{"compound": "the reaction Mo(CH2CHCH2)Cp(CO)2(g) + 3 CH3OH(g) → Mo(s) + 8/3 CH3CHCH2(g) + 3 HCHO(g) + 2 CO(g)", "method": "ωB97M-V with measured sublimation enthalpies", "remark": "this method missed its lab check", "reaction enthalpy at 298 K [eV]": 2.16}